Calculated properties

MnCoGa in I4mm, double counting: fixed, kelvin: 600 | r2SCAN+DMFT at 600 K with a fixed double counting | magnetic-ion character at the poorer band edge in DMFT, set to 0 if gapless or if a wide band determines the gap: 0.00 %
MgV2O5 in Cmcm, double counting: following, kelvin: 600 | r2SCAN+DMFT at 600 K | magnetic-ion character at the poorer band edge in DMFT, set to 0 if gapless or if a wide band determines the gap: 84 %
Cr₇(PO₄)₆ in P1̄, double counting: following, kelvin: 600 | r2SCAN+DMFT at 600 K | magnetic-ion character at the poorer band edge in DMFT, set to 0 if gapless or if a wide band determines the gap: 78 %
YCo5 in P6/mmm, j: 1.2, double counting: fixed, kelvin: 600 | r2SCAN+DMFT at 600 K with J = 1.2 eV and a fixed double counting | magnetic-ion character at the poorer band edge in DMFT, set to 0 if gapless or if a wide band determines the gap: 0.00 %
GdFeO3-type TbVO₃, double counting: following, kelvin: 600 | PBEsol+DMFT at 600 K (remark: 4f levels left out) | magnetic-ion character at the poorer band edge in DMFT, set to 0 if gapless or if a wide band determines the gap: 84 %
quaternary Heusler MnCoNiSn, double counting: fixed, kelvin: 600 | r2SCAN+DMFT at 600 K with a fixed double counting | magnetic-ion character at the poorer band edge in DMFT, set to 0 if gapless or if a wide band determines the gap: 0.00 %
Fe₅Ga₃Si₂ in Cmcm, double counting: fixed, kelvin: 600 | r2SCAN+DMFT at 600 K with a fixed double counting | magnetic-ion character at the poorer band edge in DMFT, set to 0 if gapless or if a wide band determines the gap: 0.00 %
Fe21Al2B6 in Fm-3m, j: 1.0, double counting: fixed, kelvin: 600 | r2SCAN+DMFT at 600 K with J = 1 eV and a fixed double counting | magnetic-ion character at the poorer band edge in DMFT, set to 0 if gapless or if a wide band determines the gap: 0.00 %
CoPt₂ in I4/mmm, double counting: fixed, kelvin: 600 | r2SCAN+DMFT at 600 K with a fixed double counting | magnetic-ion character at the poorer band edge in DMFT, set to 0 if gapless or if a wide band determines the gap: 0.00 %
tetragonal spinel CuRh₂O₄, double counting: fixed, kelvin: 600 | r2SCAN+DMFT at 600 K with no U on the anions and a fixed double counting | magnetic-ion character at the poorer band edge in DMFT, set to 0 if gapless or if a wide band determines the gap: 0.00 %
B20 MnSi in P213, double counting: fixed, kelvin: 600 | r2SCAN+DMFT at 600 K with a fixed double counting | magnetic-ion character at the poorer band edge in DMFT, set to 0 if gapless or if a wide band determines the gap: 0.00 %
V₃Si₂O₈ in Cmce, double counting: fixed, kelvin: 600 | r2SCAN+DMFT at 600 K with a fixed double counting | magnetic-ion character at the poorer band edge in DMFT, set to 0 if gapless or if a wide band determines the gap: 0.00 %
YFe₄Ge₂ in Pnnm, double counting: fixed, kelvin: 600 | r2SCAN+DMFT at 600 K with a fixed double counting | magnetic-ion character at the poorer band edge in DMFT, set to 0 if gapless or if a wide band determines the gap: 0.00 %
beta-iron monoboride in Pnma, double counting: fixed, kelvin: 600 | r2SCAN+DMFT at 600 K with a fixed double counting | magnetic-ion character at the poorer band edge in DMFT, set to 0 if gapless or if a wide band determines the gap: 0.00 %
V₆FeAl in Pm3̄, double counting: fixed, kelvin: 600 | r2SCAN+DMFT at 600 K with a fixed double counting | magnetic-ion character at the poorer band edge in DMFT, set to 0 if gapless or if a wide band determines the gap: 0.00 %
FeNbTe3 in P21/m, double counting: following, kelvin: 600 | r2SCAN+DMFT at 600 K | magnetic-ion character at the poorer band edge in DMFT, set to 0 if gapless or if a wide band determines the gap: 0.00 %
FeNiSi in Pnma, double counting: fixed, kelvin: 600 | r2SCAN+DMFT at 600 K with a fixed double counting | magnetic-ion character at the poorer band edge in DMFT, set to 0 if gapless or if a wide band determines the gap: 0.00 %
Heusler Co₂HfGa, double counting: fixed, kelvin: 600 | r2SCAN+DMFT at 600 K with a fixed double counting | magnetic-ion character at the poorer band edge in DMFT, set to 0 if gapless or if a wide band determines the gap: 0.00 %
MnCoP in Pnma, double counting: fixed, kelvin: 600 | r2SCAN+DMFT at 600 K with a fixed double counting | magnetic-ion character at the poorer band edge in DMFT, set to 0 if gapless or if a wide band determines the gap: 0.00 %
MnCo₃B₄ in Pm, double counting: fixed, kelvin: 600 | r2SCAN+DMFT at 600 K with a fixed double counting | magnetic-ion character at the poorer band edge in DMFT, set to 0 if gapless or if a wide band determines the gap: 0.00 %
MnFeSi₂ in P2₁, double counting: fixed, kelvin: 600 | r2SCAN+DMFT at 600 K with a fixed double counting | magnetic-ion character at the poorer band edge in DMFT, set to 0 if gapless or if a wide band determines the gap: 0.00 %
τ1-Fe₃Al₃Si₂, double counting: fixed, kelvin: 600 | r2SCAN+DMFT at 600 K with a fixed double counting | magnetic-ion character at the poorer band edge in DMFT, set to 0 if gapless or if a wide band determines the gap: 0.00 %
Mn3Al9Si in P63/mmc, double counting: fixed, kelvin: 600 | r2SCAN+DMFT at 600 K with a fixed double counting | magnetic-ion character at the poorer band edge in DMFT, set to 0 if gapless or if a wide band determines the gap: 0.00 %
L21 Co₂FeGe, double counting: fixed, kelvin: 600 | r2SCAN+DMFT at 600 K with a fixed double counting | magnetic-ion character at the poorer band edge in DMFT, set to 0 if gapless or if a wide band determines the gap: 0.00 %